DFT results

Q: What does RPBE give for diffusion of the pair of substitutional Cu and a vacancy on Al sites along the Σ3 (112)[1-10] symmetric tilt grain boundary in CsCl-type RhAl (remark: not checked against measurements)?
A: The segregation energy from the same defect in bulk RhAl (negative if bound) is 0.26 eV.